DFT results

compound	symmetry	system	method	result
Y4ZrN5	I4/mmm, tetragonal	-	anisotropic Eliashberg theory in r2SCAN	superconducting temperature by anisotropic Eliashberg theory in r2SCAN, with any correction for spin-orbit coupling 7.7 K
Sc2Pt4Al3	Cmce, orthorhombic	(151) facet	r2SCAN meta-GGA	surface energy 1.53 J/m²
IrAuIn4	P4/mmm	-	r2SCAN meta-GGA	shear modulus 29 GPa; Young's modulus 79 GPa
Li4Nb3TeO12	P1	-	G0W0@r2SCAN	narrowing of the bands at the Fermi level by G0W0 from r2SCAN -6 %; occupied bandwidth by G0W0 from r2SCAN 0.76 eV; quasiparticle weight Z at the Fermi level by G0W0 from r2SCAN 0.568
Zn2OSe	I-42d, tetragonal	-	r2SCAN meta-GGA	lattice thermal conductivity along a at 300 K by the Boltzmann equation in r2SCAN 10.82 W/(m K); lattice thermal conductivity along b at 300 K by the Boltzmann equation in r2SCAN 10.82 W/(m K); lattice thermal conductivity along c at 300 K by the Boltzmann equation in r2SCAN 12.27 W/(m K); free path beyond which half of the heat is carried at 300 K by the Boltzmann equation in r2SCAN 94.0 nm; mean lattice thermal conductivity with one isotope of each element at 300 K by the Boltzmann equation in r2SCAN 11.80 W/(m K); share of the heat-carrying phonons' scattering that is by four-phonon collisions at 300 K by the Boltzmann equation in r2SCAN 9.7 %
AgZnInTe3	Cm, monoclinic	-	HSE06 hybrid DFT	complexity factor of the electrons in HSE06 0.9; electron mass in HSE06, in the lightest direction 0.09 mₑ; electron mass in HSE06, in the heaviest direction 0.11 mₑ; least vertical distance from the electrons' band to the next, near its edge, in HSE06 1.54 eV; assured complexity factor of the electrons in HSE06 0.9; assured density-of-states mass of the electrons in HSE06 0.09 mₑ
Ti4MoC5	R-3m	-	r2SCAN meta-GGA	shear modulus 206.9 GPa; Young's modulus 499 GPa
LaIr	P63/mmc	-	optB86b-vdW	density 11.08 g/cm³; energy above competing phases 6 meV/atom; states at Fermi level 0.37 per eV per atom